Calculated properties

r2SCAN+rVV10 gives Os/Cu(110) (single adatom) (remark: the adatom is metastable, as it's lower once it enters or rearranges the surface) an energy change for site exchange with a surface atom of -0.546 eV.